Computed values

crystal; space group; theory; remark; result
cubic TiFeGe; F-43m; r2SCAN; the magnetic order is undecided; net spin moment 0.00 μ_B/atom
beta-alumina (NaAl₁₁O₁₇); -; HSE06; -; "electronic contribution to the dielectric constant 2.64; lowest optical phonon frequency at Γ -13 cm⁻¹; frequency of the highest optical mode at the Γ point (LO–TO splitting included) 1136 cm⁻¹"
tetragonal La₄RuPb₂; I-42d; r²SCAN, from the Fermi surface; -; direction-averaged plasma frequency 1.52 eV
rhombohedral Zn₃WO₆; R3; HSE06; without LO-TO splitting; ω_max(Γ) 858 cm⁻¹